* atomic N adsorbed on fluorinated rutile SnO2(110), with 4.7 terminal F and 4.7 bridging F per nm², coverage 0.78 per nm²: r²SCAN+rVV10 (remark: at best metastable, as a reacted form is lower in r2SCAN+rVV10) shortest nonbonded distance from N of the adsorbed species to Sn of the substrate surface 3.73 angstrom